{"compound": "NaRhSe2", "space_group": "R-3m, #166", "method": "PBEsol+DMFT", "largest paramagnetic-state d-shell local moment at long times [μB]": 0.032, "instantaneous d-shell moment (maximum over sites) [μB]": 1.163}
{"compound": "NiCuIn4", "space_group": "P4/mmm, #123", "method": "PBEsol+DMFT", "largest paramagnetic-state d-shell local moment at long times [μB]": 0.044, "instantaneous d-shell moment (maximum over sites) [μB]": 0.947, "quasi-particle mass in units of the bare band mass": 1.073}
{"compound": "W3Mo2Ru", "space_group": "P4/mmm, #123", "method": "PBEsol+DMFT", "largest paramagnetic-state d-shell local moment at long times [μB]": 0.267, "instantaneous d-shell moment (maximum over sites) [μB]": 1.697, "quasi-particle mass in units of the bare band mass": 1.152}
{"compound": "Ru2Rh", "space_group": "I4/mmm, #139", "method": "PBEsol+DMFT", "largest paramagnetic-state d-shell local moment at long times [μB]": 0.130, "instantaneous d-shell moment (maximum over sites) [μB]": 1.604, "quasi-particle mass in units of the bare band mass": 1.210}
{"compound": "TiRh4Al3", "space_group": "P4/mmm", "method": "PBEsol+DMFT", "largest paramagnetic-state d-shell local moment at long times [μB]": 0.085, "instantaneous d-shell moment (maximum over sites) [μB]": 1.515, "quasi-particle mass in units of the bare band mass": 1.119}
{"compound": "NiSnGe", "space_group": "F-43m, #216", "method": "PBEsol+DMFT", "largest paramagnetic-state d-shell local moment at long times [μB]": 0.033, "instantaneous d-shell moment (maximum over sites) [μB]": 0.969, "quasi-particle mass in units of the bare band mass": 1.120}
{"compound": "VTaP2", "space_group": "P-3m1", "system": "on the lattice of VWP2", "method": "PBEsol+DMFT", "largest paramagnetic-state d-shell local moment at long times [μB]": 0.227, "instantaneous d-shell moment (maximum over sites) [μB]": 1.856, "quasi-particle mass in units of the bare band mass": 1.196}
{"compound": "Cu2Al3GaO8", "space_group": "R-3m, #166", "method": "PBEsol+DMFT", "largest paramagnetic-state d-shell local moment at long times [μB]": 0.948, "instantaneous d-shell moment (maximum over sites) [μB]": 0.976}
{"compound": "Cr3N", "space_group": "P6_322, #182", "system": "-4.5% (0001) biaxial strain, out-of-plane dimension fixed", "method": "PBEsol+DMFT", "largest paramagnetic-state d-shell local moment at long times [μB]": 0.242, "instantaneous d-shell moment (maximum over sites) [μB]": 1.957, "quasi-particle mass in units of the bare band mass": 1.341}
{"compound": "Co4Si", "space_group": "I4/m", "system": "-1.5% uniaxial strain along [001], other dimensions held", "method": "PBEsol+DMFT", "largest paramagnetic-state d-shell local moment at long times [μB]": 0.428, "instantaneous d-shell moment (maximum over sites) [μB]": 1.491, "quasi-particle mass in units of the bare band mass": 1.754}
{"compound": "C54-TiSi2", "method": "PBEsol+DMFT", "largest paramagnetic-state d-shell local moment at long times [μB]": 0.094, "instantaneous d-shell moment (maximum over sites) [μB]": 1.637, "quasi-particle mass in units of the bare band mass": 1.094}
{"compound": "La2Co4Sb3As", "space_group": "Amm2", "method": "PBEsol+DMFT", "largest paramagnetic-state d-shell local moment at long times [μB]": 0.508, "instantaneous d-shell moment (maximum over sites) [μB]": 1.422, "quasi-particle mass in units of the bare band mass": 1.862}
{"compound": "Ta2Nb3VN6", "space_group": "P-6m2", "method": "PBEsol+DMFT", "largest paramagnetic-state d-shell local moment at long times [μB]": 0.249, "instantaneous d-shell moment (maximum over sites) [μB]": 1.746, "quasi-particle mass in units of the bare band mass": 1.138}
{"compound": "CaInVF6", "space_group": "P312, #149", "method": "PBEsol+DMFT", "largest paramagnetic-state d-shell local moment at long times [μB]": 1.964, "instantaneous d-shell moment (maximum over sites) [μB]": 2.082}
{"compound": "HfNi2Si2", "space_group": "I4/mmm, #139", "method": "PBEsol+DMFT", "largest paramagnetic-state d-shell local moment at long times [μB]": 0.063, "instantaneous d-shell moment (maximum over sites) [μB]": 0.963, "quasi-particle mass in units of the bare band mass": 1.135}
{"compound": "Ti2ZrSnS8", "space_group": "Cm, #8", "method": "PBEsol+DMFT", "largest paramagnetic-state d-shell local moment at long times [μB]": 0.048, "instantaneous d-shell moment (maximum over sites) [μB]": 1.421}